Computed values

low-k organosilicate glass (SiCOH) with a 1:1 CH3:Si ratio (Si22C22O33H66 supercell), reaction Si-CH3 + H2O → Si-OH + CH4 of one molecule with one Si-CH3 bond, single typical site: bond length 1.84 Å, Si under attack with 3 O and 1 C neighbors, departing C with 3 H and 1 Si neighbors and angles to the bond of 109°, 112° and 112°
functional: PBE0-D3(BJ) on r²SCAN+rVV10 geometries
remark: the same calculation in r2SCAN+rVV10 missed its lab check on reaction energies; the glass is a bond-switching model
reaction energy (from the free gas and the empty glass, with the by-product removed to the gas, negative if favourable): -1.08 eV